The reaction C3H7O* + H2 → iPrOH + H* at a full inhibitor layer of isopropanol (bound by iPrOH → C3H7O* + ½ H2; 4.0 per nm²) on clean W(110) (1.48 nm² supercell, gas pressure 10 Pa) was studied in transition-state theory on r2SCAN+rVV10 (remark: this method missed its lab check on layers' densities and losses; a barrierless path may exist; a higher saddle may lie on the way), where its lg(k_rev/s⁻¹), T = 250 °C equals 12.7 and its log10 of the reactive sticking probability at 250 °C equals -5.5.